Calculated properties

| crystal | symmetry | functional | theoretical lowest direct bandgap [eV] |
|---|---|---|---|
| triclinic K2GeSe3 | P-1, #2 | HSE06 | 2.80 |